DFT results

formula, case, theory, remark, log10(uptake rate on H-terminated Ge / uptake rate on SiO2) at 250 °C (lower bound), log10(uptake rate on H-terminated Ge / uptake rate on SiO2) at 350 °C (lower bound), upper bound on log₁₀[r_uptake(H-terminated Ge)/r_uptake(SiO2)] at T = 250 °C, upper bound on log₁₀[r_uptake(H-terminated Ge)/r_uptake(SiO2)] at T = 350 °C
(2×1)-reconstructed Ge(100) with each dimer atom capped by a single H compared with amorphous SiO2 bearing 4.1 OH/nm², "initial uptake of tricarbonyl(trimethylenemethane)ruthenium with no inhibitor, precursor at 10 Pa", transition-state theory on HSE06-D3(BJ)//r2SCAN+rVV10 (no better than guessing on published processes), "r2SCAN+rVV10 missed its lab check on sticking probabilities; first steps on ideal surfaces, not a film's selectivity; one patch of a glass that a learned potential made; the limits are for a further step that takes 1 s or no time; the reference surface relaxed to a lower form; the slab has a lower form; this approach missed its lab check on selectivity", -7.1, -5.6, -4.9, -1.6